Calculations on Ir$_3$Sn$_2$Pb [R32] with PET-OMat-S (machine-learned potential) yield a volume per atom of 20.5 Å^3/atom.
Calculations on BaCa$_2$Al [P4/mmm] with PBEsol yield a volume per atom of 36.0 Å^3/atom.
With vdW-DF2, we obtain for CrMo$_3$Ru$_2$ [R$\bar{3}$m] a volume per atom of 16.0 Å^3/atom.
Calculations on LaZnSi [I4$_1$md] with LDA yield a volume per atom of 21.3 Å^3/atom.
Calculations on ScSiTe3 [P-31m] with HSE06+D3(BJ) yield a volume per atom of 28.3 Å^3/atom.
With MACE-MPA-0 (machine-learned potential), we obtain for iron digermanide (FeGe$_2$) [I4/mcm] (at 3 gigapascals) a volume per atom of 14.2 Å^3/atom.
With LDA, we obtain for ZnSiN2 [R-3m] a volume per atom of 8.4 Å^3/atom.
Calculations on Sn$_4$Ge$_2$Si$_3$C$_3$ [P1] with MACE-MPA-0 (machine-learned potential) yield a volume per atom of 19.6 Å^3/atom.